Calculated properties

* clean NiSi(010) (Pnma setting, b the shortest axis), surface Ni atom (bonded to H and 4 Si, and to Si of the adsorbate; 0.3 Å above the adsorbate-free surface's top heavy atom) beside intact adsorbed SiH(NMe2)3, adsorbed at a surface density of 0.89 × 10¹⁴ per cm²: RPBE ΔSCF on r²SCAN+rVV10 geometries (remark: its lab check passed, but had no case like this; the thin slab distorts; the surface is metastable, as it has a lower form; its calibration, in a metal, may not carry over; at best metastable, as a reacted form is lower) Ni 2p3/2 core-level binding energy (CLBE, Fermi-level reference, aligned to one measured peak) 853.74 eV
* bare, unpassivated (110) NiAl, surface Ni atom (bonded to 6 Al and 4 Ni, and to F of the adsorbate; 0.2 Å below the adsorbate-free surface's top heavy atom; one of 2 alike) beside reacted SF4 (split into S (on Al and Ni), 2 × F (on Al and Ni) and 2 × F (on Al)), adsorbed at a surface density of 1.08 × 10¹⁴ per cm²: r²SCAN ΔSCF on r²SCAN+rVV10 geometries (remark: its lab check passed, but had no case like this; other products may be lower) Ni 2p3/2 core-level binding energy (CLBE, Fermi-level reference, aligned to one measured peak) 852.29 eV, ΔBE(Ni 2p3/2) vs. the substrate peak -0.58 eV, Ni 2p3/2 BE shift from the substrate line (initial-state part only) -0.53 eV, Ni 2p3/2 final-state shift vs. the substrate line -0.05 eV